Computed values

formula  method  result
Cu(111)/Au2O3(110) interface  r2SCAN+rVV10  shortest distance across 1.89 Å; interface dipole -1.14 eV
TiN(100)/Li3As(0001) interface  r2SCAN+rVV10  shortest distance across 1.91 Å; interface dipole 0.661 eV
Pb(111)/Te4O9(0001) interface  r2SCAN+rVV10  shortest distance across 2.91 Å; interface dipole -0.455 eV
Au(111)/CuS(0001) interface  r2SCAN+rVV10  shortest distance across 2.59 Å
V(110)/CuInSe2(101) interface, fit 2  r2SCAN+rVV10  shortest distance across 2.41 Å; interface dipole 0.0693 eV
ZrSi2(010)/trigonal GeO2(10-11) interface, fit 2  r2SCAN+rVV10  shortest distance across 2.18 Å
Ni3Sn4(100)/Bi2Se3O10(110) interface  r2SCAN+rVV10  shortest distance across 1.96 Å; interface dipole -0.362 eV
Bi(0001)/MgGeP2(110) interface  r2SCAN+rVV10  shortest distance across 2.89 Å; interface dipole -0.445 eV
Mg(0001)/BaSe(100) interface  r2SCAN+rVV10  shortest distance across 2.73 Å; interface dipole 1.15 eV
RhTe(10-10)/rhombohedral BaTiO3(11-20) interface, fit 2  r2SCAN+rVV10  shortest distance across 2.86 Å; interface dipole 0.147 eV
NiSb2(110)/AlGaAs2(112) [zincblende (110)] interface  r2SCAN+rVV10  shortest distance across 2.40 Å; interface dipole -0.0146 eV
Pm-3m RuAl(100) on C2/m Ga2O3(100)  r2SCAN+rVV10  shortest distance across 1.89 Å; interface dipole -0.638 eV
CoSi2(111)/Sb2Te3(0001) interface  r2SCAN+rVV10  shortest distance across 2.66 Å; interface dipole 0.804 eV
Pt(111)/In2Si2O7(010) interface, fit 3  r2SCAN+rVV10  shortest distance across 2.14 Å; interface dipole 0.935 eV
Sr2Nb5O9(001)/Cu2ZnSnSe4(100) interface  r2SCAN+rVV10  shortest distance across 3.03 Å; interface dipole -3.23 eV
Nb3Te4(10-10)/SiO2(001) [P4_12_12] interface  r2SCAN+rVV10  shortest distance across 2.15 Å; interface dipole -3.14 eV
YMg(100)/AlInAs2(100) [zincblende (110)] interface, fit 2  r2SCAN+rVV10  shortest distance across 2.64 Å; interface dipole -1.43 eV
TiC(100)/Ca2PI(10-14) interface  r2SCAN+rVV10  shortest distance across 1.88 Å; interface dipole 2.51 eV
LaGa2(0001)/hexagonal CdSe(10-10) interface  r2SCAN+rVV10  shortest distance across 3.02 Å; interface dipole -0.975 eV
ThN(100)/MgS(100) interface  r2SCAN+rVV10  shortest distance across 2.33 Å; interface dipole -1.08 eV
NaCl(100)/Si(100) interface, fit 2  r2SCAN+rVV10  shortest distance across 2.28 Å; interface dipole -1.33 eV
Ru5Si3(010)/Sr4P2O(110) interface  r2SCAN+rVV10  shortest distance across 1.77 Å; interface dipole 3.06 eV
VN(100)/MgAl2O4(100) interface  r2SCAN+rVV10  shortest distance across 1.91 Å
P63/mmc Hf(0001) on R3m KNO3(11-20)  r2SCAN+rVV10  shortest distance across 2.02 Å; interface dipole 1.51 eV
P21/c BaO2H2(011) on R-3m CuRhO2(10-14)  r2SCAN+rVV10  shortest distance across 1.82 Å
LiPd(10-10)/In4Te3(010) interface  r2SCAN+rVV10  shortest distance across 2.52 Å; interface dipole 0.251 eV
Pb(110)/KYS2(10-14) interface  r2SCAN+rVV10  shortest distance across 2.89 Å; interface dipole 0.597 eV
BaZrO3(100)/PdP2O6(010) interface  r2SCAN+rVV10  shortest distance across 2.24 Å
ScRh3(111)/CdAs2(100) interface  r2SCAN+rVV10  shortest distance across 2.35 Å; interface dipole 0.689 eV
V3B4(001)/Ag2SO4(001) interface  r2SCAN+rVV10  shortest distance across 2.07 Å; interface dipole -0.474 eV
ZrRh3(100)/Bi2MoO6(110) interface  r2SCAN+rVV10  shortest distance across 2.06 Å; interface dipole 0.339 eV
Na4OI2(001)/Ag2O(100) interface  r2SCAN+rVV10  shortest distance across 2.34 Å; interface dipole -0.683 eV